Pd substituting for Mo (site 1 of 2) in delta-MoN (P63mc) (1 in 16) was studied in optB88-vdW, where its N(E) within ~0.4 eV of E_F equals 0.402 states/eV per atom.

Within PBEsol, a neutral Ta monovacancy (v_Ta) (site 3 of 3) in Ta3TiV2C6 (P3m1) (48 atoms/cell) is found to have a N(E) within ~0.4 eV of E_F of 0.349 states/eV per atom.

Within WC, Pd-site Pt (Pt_Pd) (next to 10 Pd and 2 Te) in Pd7Te (Fm-3m) (14.3% Pt doping) is found to have a N(E) within ~0.4 eV of E_F of 1.195 states/eV per atom.

Within PBEsol, MnNi3Se6 (R-3) is found to have a N(E) within ~0.4 eV of E_F of 0.656 states/eV per atom, a spin polarization P close to the Fermi level of -7.87 %, a maximum local spin moment of 2.241 μ_B and a formation energy referenced to the R-3 phases of Ni2Se3 and Mn2Se3 of 2.938 meV/atom.

MAX-phase niobium gallium carbide was studied in r2SCAN, where its N(E) within ~0.4 eV of E_F equals 0.385 states/eV per atom.

A neutral Zn vacancy (next to 2 Pd and 10 Zn) in PdZn5 (P-62m) (36-atom cell) was studied in r²SCAN+SOC, where its N(E) within ~0.4 eV of E_F equals 0.263 states/eV per atom.

Ir-site Au (Au_Ir) (site 2 of 3) in WIr2Rh (Amm2) (site fraction 1/16) was studied in HSE06, where its N(E) within ~0.4 eV of E_F equals 0.477 states/eV per atom.

Cd substituting for Ag (next to 8 Ag and 4 Au) in AuAg2 (Fddd) (1 in 16) was studied in PBEsol, where its N(E) within ~0.4 eV of E_F equals 0.282 states/eV per atom.

A neutral Pt monovacancy (V_Pt) (next to 6 Al and 3 U) in UPtAl (P-62m) (27 atoms/cell) was studied in LDA, where its N(E) within ~0.4 eV of E_F equals 2.049 states/eV per atom, its spin polarization P close to the Fermi level equals 52.32 %, its total magnetic moment per cell equals 16.59 μ_B and its maximum local spin moment equals 1.869 μ_B.

Within HSE06, a neutral Cu vacancy (site 1 of 3) in YZr2Cu9 (R-3m) (36-atom cell) is found to have a N(E) within ~0.4 eV of E_F of 0.668 states/eV per atom.

Ga substituting for Sn (site 2 of 2) in Sn3Ge2Se10 (P-3m1) (1 in 9) was studied in HSEsol, where its N(E) within ~0.4 eV of E_F equals 0.269 states/eV per atom.

Y4Fe4InGa (C2/m) was studied in PBEsol, where its N(E) within ~0.4 eV of E_F equals 0.966 states/eV per atom, its G_Hill equals 40.80 GPa, its Hill Young's modulus E_H equals 106.3 GPa, its Γ-point frequency of the computational cell's topmost phonon branch equals 347.6 cm^-1, its formation energy referenced to the Cmmm phases of Y2Fe2In and Y2Fe2Ga equals 7.853 meV/atom and its isotropic Poisson ratio (VRH) equals 0.303.